DFT results

compound & system & theory & remark & result \\
\hline
InGaZnO4 quenched into the amorphous state at 270 K ps⁻¹ & O atom (bonded to 3 In and 2 Zn; to 1 In and 2 Zn without the defect; 3.71 Å from the defect) at interstitial H (charge +1; as a hydroxyl; nearest metals Ga at 2.4 Å, Zn at 2.5 Å, Zn at 2.6 Å, In at 2.9 Å and Zn at 2.9 Å) & LAK on r2SCAN geometries & such values missed their lab check; a learned potential made the glass; includes a lasting rearrangement of the glass & ¹⁷O quadrupolar coupling constant C_Q -2.13 MHz \\
a-In–Ga–Zn–O with cation ratio In:Ga:Zn = 2:1:1 & O atom (bonded to 3 In at 2.09 to 2.12 Å), defect-free, quenched sample 3 & DFT (r2SCAN) & such values missed their lab check; a learned potential made the glass & ¹⁷O quadrupolar coupling constant C_Q 4.53 MHz; electric field gradient asymmetry parameter 0.15 \\
a-In–Ga–Zn–O with cation ratio In:Ga:Zn = 1:3:2 & O atom (bonded to 3 Ga; 2.92 Å from the defect) at an O vacancy holding one H (charge +1; as H on metal; the missing O was bonded to 1 In and 2 Ga; nearest metals Ga at 1.8 Å, In at 2.1 Å, Ga at 2.8 Å, Ga at 3.2 Å and Ga at 3.2 Å) & DFT (r2SCAN) & such values missed their lab check; a learned potential made the glass & ¹⁷O quadrupolar coupling constant C_Q 5.11 MHz; electric field gradient asymmetry parameter 0.30 \\
amorphous In-Ga-Zn oxide (In:Ga:Zn = 4:2:3) & O atom (bonded to 3 In and 1 Ga; 3.02 Å from the defect) at interstitial H (charge -1; as H on metal; nearest metals In at 1.8 Å, In at 2.0 Å, Ga at 2.1 Å, In at 2.6 Å and In at 3.5 Å) & HSE06 on r2SCAN geometries & such values missed their lab check; a learned potential made the glass; usually not the lowest form at this charge & ¹⁷O quadrupolar coupling constant C_Q -2.70 MHz \\
a-In–Ga–Zn–O with cation ratio In:Ga:Zn = 2:2:1 & O atom (bonded to 4 In at 2.08 to 2.19 Å), defect-free, quenched sample 7 & DFT (r2SCAN) & such values missed their lab check; a learned potential made the glass & ¹⁷O quadrupolar coupling constant C_Q 1.29 MHz; electric field gradient asymmetry parameter 0.57 \\
a-In–Ga–Zn–O with cation ratio In:Ga:Zn = 2:3:1 & O atom (bonded to 2 Ga and 1 Zn; to 1 In, 1 Ga and 1 Zn without the defect; 3.40 Å from the defect) at an O vacancy holding one H (charge -1; as H on metal; the missing O was bonded to 1 In, 2 Ga and 1 Zn; nearest metals Zn at 1.5 Å, Ga at 1.8 Å, Ga at 2.1 Å, Zn at 2.6 Å and In at 3.6 Å) & LAK on r2SCAN geometries & such values missed their lab check; a learned potential made the glass; metals trap two of the electrons, and in HSE06 such forms are almost never as stable as charge +1 & ¹⁷O quadrupolar coupling constant C_Q 4.71 MHz \\
amorphous In-Zn oxide (In:Zn = 1:1) & O atom (bonded to 3 In and 1 Zn; 3.50 Å from the defect) at an O vacancy (charge 0; the missing O was bonded to 3 In and 1 Zn; nearest metals Zn at 1.8 Å, In at 2.0 Å, In at 2.5 Å, In at 2.7 Å and Zn at 2.8 Å) & LAK on r2SCAN geometries & such values missed their lab check; a learned potential made the glass & ¹⁷O quadrupolar coupling constant C_Q -3.46 MHz \\
amorphous In-Ga-Zn oxide (In:Ga:Zn = 4:1:1) & O atom (bonded to 3 In; 2.89 Å from the defect) at an O vacancy (charge +2; the missing O was bonded to 4 In; nearest metals In at 2.3 Å, In at 2.3 Å, In at 2.5 Å, In at 2.6 Å and Ga at 3.7 Å) & LAK on r2SCAN geometries & such values missed their lab check; a learned potential made the glass & ¹⁷O quadrupolar coupling constant C_Q 4.90 MHz \\